lanthanum yttrium sulfide (La4YS5) in I4/m
functional: r²SCAN
mean Bader basin volume (La): 22.6 Å³
mean Bader basin volume (Y): 16.1 Å³
mean Bader basin volume (S): 28.0 Å³

thorium americium oxide (ThAm2O6) in P-3m1
functional: HSE06
calculated band gap: 1.30 eV